Calculated properties

r2SCAN + transition-state theory predicts that interstitial H in amorphous In-Ga-Zn oxide (In:Ga:Zn = 1:1:2) (162-atom sample no. 3) (remark: a learned potential made the glass; the activation energy is too high, to judge by measurements) has a log10 of the defect diffusion coefficient in cm²/s for charge state +1 at 100 °C of -15.0, a log10 of the defect diffusion coefficient in cm²/s for charge state +1 at 200 °C of -12.2, a log10 of the defect diffusion coefficient in cm²/s for charge state +1 at 300 °C of -10.3 and a log10 of the defect diffusion coefficient in cm²/s for charge state +1 at 400 °C of -9.0.
B2GP-PLYP-D3(BJ)//ωB97X-D3(BJ) predicts that the gas-phase dissociative electron attachment e⁻ + MoOCl(OH) → MoCl(OH)⁻ + O (remark: not checked against measurements) has a thermochemical threshold E_th(0 K) of 5.45 eV.
r²SCAN predicts that an O atom (bonded to 3 In; 2.07 Å from the defect) at interstitial H (charge +1; as a hydroxyl; nearest metals In at 2.6 Å, In at 2.7 Å, Zn at 2.9 Å, In at 2.9 Å and In at 3.1 Å) in amorphous mixed oxide of indium, gallium and zinc in the atomic proportions 3:1:1 (remark: not checked against measurements; a learned potential made the glass; without the cell's charged background, about 0.2 eV higher per unit of positive charge; with the core hole its sign may differ) has an initial-state O 1s core-level binding energy shift relative to the O average in the defect-free film of 0.23 eV and an O 1s binding energy shift in the initial-state approximation, relative to the same atom without the defect of 0.20 eV.
harmonic transition-state theory on rev-vdW-DF2 gives CHCHCHC(ads) → CCHCHC(ads) + H(ads) on the Ru(0001) surface (remark: this method missed its lab check on barriers) a log10 of the rate constant of the forward reaction in s⁻¹ at 200 °C of 10.8, a log10 of the rate constant of the forward reaction in s⁻¹ at 300 °C of 11.3, a log10 of the rate constant of the forward reaction in s⁻¹ at 400 °C of 11.6 and a log10 of the site-normalized backward rate constant in s⁻¹ at unit coverages, 300 °C of 8.3.